Q: What does PBE give for Sc5InO9 (space group Cm) (remark: doubtful: it includes the strain energy of another functional's geometry)?
A: The ΔH_f is -3.21 eV/atom.

Task: estimate the PBE result for the sodium lithium gallium telluride NaLiGa2Te4 (space group I-4).
Answer: ΔH_f -0.60 eV/atom

Q: What does PBE give for a 2D slab of Pt3S2Se4?
A: The ΔH_f is -0.39 eV/atom.

Q: What does PBE+D3(BJ) give for the tin lead germanide SnPbGe2 (space group P3m1) (remark: doubtful: it includes the strain energy of another functional's geometry)?
A: The ΔH_f is 0.20 eV/atom.

Q: What does PBE give for BaCu intermetallic (space group P63/mmc)?
A: The ΔH_f is -0.08 eV/atom.

Task: estimate the PBE result for Al2B4NP5 (space group Cm).
Answer: ΔH_f -0.39 eV/atom

Task: estimate the PBE+rVV10L result for S2Se2SnTi (space group C2/m) (remark: doubtful: it includes the strain energy of another functional's geometry).
Answer: ΔH_f -0.75 eV/atom

Q: What does PBEsol give for Ge3MoSi5W3 (space group Cm) (remark: doubtful: it includes the strain energy of another functional's geometry)?
A: The ΔH_f is -0.30 eV/atom.